Simulation summary

compound  case  method  remark  result
amorphous mixed oxide of indium, gallium and zinc in the atomic proportions 1:1:4  metal with the most spin at an O vacancy (charge +1)  HSE06 on r2SCAN geometries  not checked against measurements; a learned potential made the glass; the isotropic part lacks core polarization; such forms are almost never the stable ones; most sites may ionize in a larger cell  isotropic ⁶⁷Zn hyperfine coupling (mean over 10 sites where that is Zn) 302 MHz; isotropic ⁶⁷Zn hyperfine coupling (lowest of 10 sites where that is Zn) 231 MHz; isotropic ⁶⁷Zn hyperfine coupling (highest of 10 sites where that is Zn) 426 MHz; scatter (1σ) of the isotropic ⁶⁷Zn hyperfine coupling (over 10 sites where that is Zn) 67 MHz
amorphous GaZnO_x (Ga/Zn = 1/1)  Zn atom (neighbours O at 1.94, 1.98, 2.13 and 2.14 Å; nearest metal Zn at 2.65 Å; 5.09 Å from the defect) at an O vacancy holding one H (charge 0; as H on metal; the missing O was bonded to 2 Ga and 1 Zn; nearest metals Ga at 1.9 Å, Ga at 2.0 Å, Zn at 3.4 Å, Ga at 3.7 Å and Ga at 3.7 Å)  LAK on r2SCAN geometries  not checked against measurements; a learned potential made the glass; the isotropic part lacks core polarization; this form is never the stable one in HSE06  isotropic ⁶⁷Zn hyperfine coupling 97.0 MHz; principal ⁶⁷Zn hyperfine value (smallest in size) 89.0 MHz; principal ⁶⁷Zn hyperfine value (middle in size) 91.0 MHz; principal ⁶⁷Zn hyperfine value (largest in size) 111 MHz
amorphous mixed oxide of indium, gallium and zinc in the atomic proportions 2:3:1  Zn atom (neighbours O at 1.96, 1.99, 2.04 and 2.18 Å; nearest metal Ga at 2.85 Å; 5.02 Å from the defect) at an O vacancy (charge +1; the missing O was bonded to 1 In and 2 Ga; nearest metals In at 1.4 Å, Ga at 2.0 Å, Ga at 2.4 Å, In at 3.3 Å and Zn at 3.5 Å)  DFT (r2SCAN)  not checked against measurements; a learned potential made the glass; the isotropic part lacks core polarization; this form is never the stable one in HSE06  isotropic ⁶⁷Zn hyperfine coupling 6.8 MHz; principal ⁶⁷Zn hyperfine value (smallest in size) 6.4 MHz; principal ⁶⁷Zn hyperfine value (middle in size) 6.5 MHz; principal ⁶⁷Zn hyperfine value (largest in size) 7.6 MHz
amorphous mixed oxide of indium, gallium and zinc in the atomic proportions 1:2:1  Zn atom (neighbours O at 1.87, 1.93 and 1.93 Å; nearest metal Ga at 3.13 Å; 2.02 Å from the defect) at an O vacancy with two H 2.4 and 2.7 Å away (charge +1; as H2; the missing O was bonded to 1 In, 1 Ga and 1 Zn; the metals nearest to the vacant site are Ga at 2.0 Å, Zn at 2.0 Å, In at 2.9 Å, Ga at 3.1 Å and Ga at 3.2 Å)  LAK on r2SCAN geometries  not checked against measurements; a learned potential made the glass; the isotropic part lacks core polarization; this form is never the stable one in HSE06  isotropic ⁶⁷Zn hyperfine coupling 69.6 MHz; principal ⁶⁷Zn hyperfine value (smallest in size) 61.9 MHz; principal ⁶⁷Zn hyperfine value (middle in size) 64.5 MHz; principal ⁶⁷Zn hyperfine value (largest in size) 82.4 MHz